DFT results

r2SCANh run on InGaCdO₄ (R3m) finished: theoretical minimum vertical band gap = 2.002 eV
GAM run on Ga₂STe₂ (R-3m), in the unit cell of Sb₂STe₂ finished: electronic DOS in a window of about ±0.2 eV centered on the Fermi energy = 0.444 states/eV per atom
DFT-PBEsol run on L12 UAl₃, +2.25% axial strain along [001] at fixed cross-section (remark: not the ground state) finished: lowest zone-center optical phonon frequency (negative if imaginary) = 173.2 cm⁻¹
r2SCAN+rVV10 run on FeAs (I4₁md) finished: total magnetic moment per atom = 1.1 Bohr magnetons per atom
DFT (LDA) run on Ge₂BiSbS₆ (Cm) (remark: doubtful: it includes the strain energy of another functional's geometry) finished: E_f = -0.4 eV/atom
DFT (LDA) run on KSrSb (P6₃/mmc) (remark: without LO-TO splitting) finished: highest optical phonon frequency at Γ = 147 cm⁻¹
WC run on PdHgF₆ (R-3) finished: cell volume per atom = 13 Å³/atom
DFT-r2SCAN run on TiCrMo₂C₂N₂ (P-3m1) finished: cell volume per atom = 10 Å³/atom
r2SCAN+rVV10 run on PbSnS₂ (Amm2), (001)-plane biaxial strain: -0.5% finished: harmonic average of the effective mass of holes over crystal directions = 0.211 m_e, E(ε) − E(0) = 0.507 meV atom⁻¹, mean in-plane stress σ∥ (positive = tensile) = -0.662 GPa
DFT-PBEsol run on PtCuGaMg (F-43m) finished: cell volume per atom = 14 Å³/atom
DFT-PBEsol run on CeAuGe (P6₃mc), -2.4% biaxial strain parallel to (11-20), zero out-of-plane strain finished: theoretical Eg = 0.0 eV
PET-OMAD-S (machine-learned potential) run on Na₂HgSnSSe₃ (Cm) finished: cell volume per atom = 27 Å³/atom
N12 run on Tl₂RuCl₂Br₄ (C2/m) finished: total magnetic moment per atom = 0.2 Bohr magnetons per atom
SG4 run on InBiSe₂ (C2/c) (remark: doubtful: it includes the strain energy of another functional's geometry) finished: E_f = -0.3 eV/atom
BEEF-vdW run on In₂SbSe (R-3m) finished: electronic DOS in a window of about ±0.2 eV centered on the Fermi energy = 0.350 states/eV per atom, average band velocity magnitude at EF = 8.813 10⁵ m/s
DFT-HSE06 run on Zn₂HgSe₃ (P1) finished: CBM effective mass = 0.14 m_e